Computed values

low-density a-InGaZnO<sub>4</sub> model with ρ = 5.53 g·cm⁻³, Zn atom (bonded to 4 O; 3.01 Å from the defect) at interstitial H (charge -1; as H on metal; nearest metals Zn at 1.7 Å, Zn at 1.9 Å, Zn at 2.1 Å, Ga at 2.7 Å and Zn at 2.7 Å) by LAK on r2SCAN geometries (remark: such values missed their lab check; a learned potential made the glass; usually not the lowest form at this charge) -> ⁶⁷Zn quadrupole coupling constant (C_Q) 30.3 MHz